DFT results

formula & case & functional & remark & C_Q(⁶⁷Zn) [MHz] \\
\hline
InGaZnO$_{4}$ with an amorphous structure & Zn atom (bonded to 4 O; 3.12 Å from the defect) at an O vacancy (charge 0; the missing O was bonded to 2 In and 1 Zn; nearest metals Zn at 1.7 Å, In at 1.8 Å, In at 2.2 Å, Zn at 2.7 Å and Zn at 3.1 Å) & HSE06 on r2SCAN geometries & such values missed their lab check; a learned potential made the glass & -35.4 \\